ωB97M-V//r2SCAN+rVV10 predicts that N2 on Si0.5Ge0.5(100)-(2×1):Cl, one Cl on every dimer atom (adsorbed without dissociation, 0.82/nm²) (remark: not checked against measurements; one random arrangement of the alloy) has an adsorption energy (negative if bound) of -0.10 eV. ωB97M-V//r2SCAN+rVV10 predicts that AlEt3 adsorbed on fluorinated wurtzite ZnO(10-10), with 11.9 F per nm² (adsorbed without dissociation, 0.75/nm²) (remark: not checked against measurements; counts from the monomer, though the vapour can be largely dimers; the surface is metastable, as it has a lower form; a bond of the surface opens) has an adsorption energy (negative if bound) of -1.81 eV. RPBE-D3//r2SCAN+rVV10 gives OH on the bare (110) surface of rutile TiO2 (adsorbed without dissociation, 0.87/nm²) (remark: not checked against measurements; a self-trapped state could be lower; the gap nearly closes, so it's sensitive to the cell and method; depends on the slab's thickness; a bond of the surface opens) an adsorption energy (negative if bound) of -1.46 eV. RPBE-D3//r2SCAN+rVV10 gives SiH3(NMe2) adsorbed on 4H-SiC(0001), with one H on each top Si atom (adsorbed without dissociation, 1.02/nm²) (remark: not checked against measurements) an adsorption energy (negative if bound) of -0.35 eV.